Simulation summary

Compound  Space group  Functional  V/N [Å³/atom]
Cd2HgS3  P63mc  r²SCAN+rVV10  25.2